r2SCAN run on Sr2Pt11Au6 (space group R-3m) finished: magnetic moment = 0.00 μB per atom